Computed values

Compound	Space group	System	Functional	Remark	Formation energy [eV]
Si2Sn3	Imma	neutral vacancy on the Si sublattice (V_Si) (site 2 of 2), 30-atom cell, Sn-rich	MS-B86bl	doubtful: it includes the strain energy of another functional's geometry	2.13
CdMgO6Sn4	Cm	neutral vacancy on the O sublattice (V_O) (next to 1 Cd, 1 Mg and 2 Sn), 36-atom cell, from the pure elements	rVV10	-	3.85
AgInScY	F-43m	neutral In on the Ag site (In_Ag), 32-atom cell, from the pure elements	r2SCAN	-	-0.31
Ga3GePd4	R3	neutral B at an interstitial site (B_i), 32-atom cell, from the pure elements	PET-MAD-S 1.6 (machine-learned potential)	-	2.40
Al5Sc2Zr	I4/mmm	neutral Zr on the Sc site (Zr_Sc), 32-atom cell, from the pure elements	HSE06	doubtful: it includes the strain energy of another functional's geometry	-0.09
InGa6P2As5	Cm	neutral Ga vacancy (site 1 of 6), 28-atom cell, from the pure elements	PBEsol+D3(BJ)	doubtful: it includes the strain energy of another functional's geometry	3.67
InIrMg2O6	R3	neutral Ir self-interstitial (Ir_i), 40-atom cell, from the pure elements	r2SCAN	not the ground state	1.59
PtS2SnTe2	Pm	neutral Sn on the S site (Sn_S) (next to 1 Pt and 2 Sn), 24-atom cell, from the pure elements	rVV10	-	0.72
Ga2NTi3	P4132	neutral vacancy on the N sublattice (V_N), 24-atom cell, from the pure elements	PBEsol	-	4.43
Fe4Si3Ti	P4/mmm	neutral vacancy on the Si sublattice (V_Si) (site 3 of 3), 32-atom cell, from the pure elements	r2SCAN+rVV10	-	3.20
CdHg2Se6Zn3	Pmm2	neutral vacancy on the Se sublattice (V_Se) (site 3 of 6), 24-atom cell, from the pure elements	r2SCAN	-	1.70
Pd3Pt	I4/mmm	neutral vacancy on the Pd sublattice (V_Pd) (site 1 of 2), 32-atom cell, Pd-rich	PBEsol	-	1.46
V11Mo	Immm	neutral V vacancy (site 4 of 5), 24-atom cell, Mo-rich	PBEsol	-	3.00
CNTiZr	R3m	neutral vacancy on the Ti sublattice (V_Ti), 28-atom cell, from the pure elements	PBEsol	-	6.30
Sc6Ag5Bi	Immm	neutral Sc vacancy (next to 7 Ag, 1 Bi and 6 Sc), 24-atom cell, from the pure elements	HSE06	doubtful: it includes the strain energy of another functional's geometry	1.69
SSb6Te8	-	neutral vacancy on the Te sublattice (V_Te) (site 2 of 3) in a sheet, 30-atom cell, from the pure elements	HSE06	doubtful: it includes the strain energy of another functional's geometry	1.04
Ag5Al	P4/mmm	neutral Ag on the Al site (Ag_Al), 24-atom cell, Ag-rich	PET-OMat-S (machine-learned potential)	-	-0.09
SnSiGe2	Amm2	neutral H interstitial, 32-atom cell, from the pure elements	PBEsol	-	1.03
Hg3MgS3Se	R3m	neutral vacancy on the Mg sublattice (V_Mg), 32-atom cell, from the pure elements	SevenNet-l3i5 (machine-learned potential)	-	4.05
cubic Mg2Si	-	neutral vacancy on the Si sublattice (V_Si), 48-atom cell, Si-rich	PBEsol	-	2.45
BaOsFeO6	P312	neutral O interstitial, 27-atom cell, from the pure elements	r2SCAN+rVV10	doubtful: it includes the strain energy of another functional's geometry	0.93
C3PZr4	R-3m	neutral vacancy on the Zr sublattice (V_Zr) (3-fold site), 32-atom cell, from the pure elements	HSE06	doubtful: it includes the strain energy of another functional's geometry	7.38
Hf2Pd9Zr	P4/mmm	neutral vacancy on the Pd sublattice (V_Pd) (site 4 of 4), 24-atom cell, from the pure elements	PET-MAD-S 1.6 (machine-learned potential)	-	2.28
Al3GaSb4	I-42m	neutral vacancy on the Al sublattice (V_Al) (site 2 of 2), 32-atom cell, from the pure elements	MACE-MPA-0 (machine-learned potential)	-	1.61